DFT results

Compound & System & Theory & Remark & E − E_polar [meV per 4-atom cell] \\
\hline
an SnS-type monolayer of SnSe & at -2% strain along the zigzag axis with the other axis held, in a form with no polar shift, on the polar form's lattice & PBEsol & not checked against measurements; it has no polar well & 0.00 \\
single layer of SnS-type GeS & nonpolar phase at the polar phase's lattice constants, under +2% biaxial strain & r2SCAN+rVV10 & not checked against measurements & 956.33 \\
single layer of SnS-type GeSe & at +4% strain along the armchair axis with the other axis held, in a form with the polar displacement turned along the zigzag axis, on the polar form's lattice & PBEsol & not checked against measurements & 84.87 \\
an SnS-type monolayer of SnS & at -4% biaxial strain, in a form with no polar shift, on the polar form's lattice & r2SCAN+rVV10 & not checked against measurements & 41.89 \\
single layer of SnS-type SnTe & at +4% strain along the zigzag axis with the other axis held, in a form with the polar displacement turned along the zigzag axis, on the polar form's lattice & LDA & not checked against measurements; the polar form is unstable & -9.20 \\